DFT results

trigonal Re1 S4 Se4 W3 (P3m1, #156) | rev-vdW-DF2 | density of states within about 0.4 eV of the Fermi level 0.243 states/eV per atom
monoclinic Co1 Ni3 Si2 (P2₁/m, #11), +3.6% biaxial strain in the (001) plane | DFT (r2SCAN) | density of states within about 0.4 eV of the Fermi level 0.528 states/eV per atom
GeSi3C3Sn (Pm), +1.5% uniaxial strain along [001] | DFT (LDA) | density of states within about 0.4 eV of the Fermi level 0.110 states/eV per atom | energy relative to the unstrained cell 2.511 meV/atom | uniaxial stress, positive in tension 3.918 GPa
orthorhombic Co2 Ni3 Si10 (Immm, #71), +2.4% uniaxial strain along [010] | optB88-vdW | density of states within about 0.4 eV of the Fermi level 0.174 states/eV per atom